Computed values

Task: estimate the HSE06 result for the (100) tetragonal Pt2CuGa surface (space group #139) (slab thickness = 9.9 Å).
Answer: work function 4.86 eV

Q: What does vdW-DF-cx give for a neutral gold interstitial in monoclinic MnAuO3 (space group #11) (relative to the pure elements, supercell of 30 atoms) (remark: not the ground state; doubtful: it includes the strain energy of another functional's geometry)?
A: The formation energy is 3.28 eV.

Task: estimate the HSE06 result for LiVSi2O6 clinopyroxene (space group #15).
Answer: largest spin moment on one atom 1.646 μB

Q: What does HSE06 give for trigonal Ca2MgAg3 (space group #164)?
A: The density of states within about 0.4 eV of the Fermi level is 0.451 states/eV per atom.

Q: What does MACE-MPA-0 (machine-learned potential) give for trigonal Ba3Sn8Bi (space group #156)?
A: The formation energy is -0.41 eV per atom.

Q: What does r2SCAN give for the (11-20) hexagonal AlTiSiN surface (space group #186) (slab thickness = 4.2 Å) (remark: doubtful: the cells may differ in a second way, such as a distortion that only some of them made, so their differences needn't come from the stated change)?
A: The surface energy is 0.88 J/m².

Task: estimate the HSE06 result for the (001) orthorhombic ZrCoGe surface (space group #62) (slab thickness = 10.7 Å).
Answer: work function 3.37 eV

Q: What does HISS give for a (010) slab of HfIn2 (thickness of about 14 Å, with substitution of the outermost In by Al)?
A: The calculated band gap is 0.00 eV.

Task: estimate the r2SCAN+D3(BJ)-ATM result for Sc12TiCu13O26 (space group R-3).
Answer: largest spin moment on one atom 0.705 μB

Q: What does PBEsol give for orthorhombic Cu2Ga6As3PTe4 (space group #42)?
A: The formation energy is -0.26 eV per atom.

Task: estimate the r2SCAN result for orthorhombic Ca2Ni (space group #62).
Answer: formation energy -0.08 eV per atom

Q: What does PBEsol give for the (10-11) hexagonal VCo6Ge6 surface (space group #191) (slab thickness = 11.2 Å)?
A: The net magnetic moment is 0.08 μB per atom.

Q: What does r2SCAN give for monoclinic La3Au2Si4 (space group #12)?
A: The formation energy is -0.93 eV per atom.

Q: What does LDA give for the (0001) hexagonal Co surface (space group #191) (slab thickness = 11.2 Å)?
A: The density of states within about 0.2 eV of the Fermi level is 1.158 states/eV per atom, the spin polarisation near the Fermi level is -48.00 %, the largest spin moment on one atom is 1.716 μB, the magnetocrystalline anisotropy (positive for an easy axis) is -0.083 meV/atom, the magnetocrystalline anisotropy per area of the film (positive for an easy axis) is -1.443 mJ/m² and the orbital moment of the most magnetic element is 0.063 μB.

Q: What does LAK give for B2 RuAl (space group #221)?
A: The density of states within about 0.4 eV of the Fermi level is 0.725 states/eV per atom.

Q: What does HSE06 give for monoclinic MgCd2SeTe2 (space group #5)?
A: The calculated widest gap near the Fermi level is 1.268 eV and the calculated gap between filled and empty levels is 1.268 eV.

Task: estimate the HSE06 result for the (010) monoclinic IrNi5 surface (space group #8) (slab thickness = 5.1 Å) (remark: doubtful: it includes the strain energy of another functional's geometry).
Answer: surface energy 1.89 J/m²

Task: estimate the HSE12s result for monoclinic InAu5Sb2 (space group #11).
Answer: density of states within about 0.4 eV of the Fermi level 0.298 states/eV per atom

Task: estimate the r2SCAN result for cubic Sc6MgZnO2 (space group #225).
Answer: density 3.782 g/cm³, mean distance to the nearest neighbour 2.389 Å, lattice constant a 8.825 Å, mean distance from Zn to its 12 nearest neighbours 3.120 Å and mean distance from Mg to its 12 nearest neighbours 3.120 Å

Q: What does PBEsol give for the (101) tetragonal WCo3Al2 surface (space group #123) (slab thickness = 7.9 Å)?
A: The work function is 4.26 eV.

Task: estimate the PBEsol result for tetragonal PtAl2In2Ga (space group #115).
Answer: bulk modulus 80 GPa

In experiments on undoped MgSiO3 (enstatite, Pbca), the band gap is 8.8 eV (300 K, normal-incidence specular reflectance).
Task: estimate the DD-r2SCANH result for a substitutional hydrogen impurity at the oxygen site (4-fold site) in bridgmanite (MgSiO3) (1-in-24 replacement).
Answer: calculated widest gap near the Fermi level 5.232 eV, calculated gap between filled and empty levels 3.506 eV, net spin moment of the cell 1 μB and largest spin moment on one atom 0.122 μB

Task: estimate the r2SCAN+SOC result for Fe substituting for Cd in CdSiP2 (space group I-42d) (1 in 10).
Answer: net spin moment of the cell 3.998 μB, largest spin moment on one atom 3.337 μB and largest orbital moment on one atom, in size 0.020 μB

Q: What does LDA give for the (11-20) rhombohedral ScAgTe2 surface (space group #160) (slab thickness = 6.3 Å)?
A: The electron affinity is 4.66 eV.